Simulation summary

1. Nb3GaC2 (#194): DFT (r2SCAN) density of electronic states g(E) within roughly 0.4 eV on either side of the Fermi level 0.288 states/eV per atom
2. Ag5CuSn2 (Fmm2), neutral Ag vacancy (site 2 of 5), 32-atom cell: r2SCAN+SOC density of electronic states g(E) within roughly 0.4 eV on either side of the Fermi level 0.281 states/eV per atom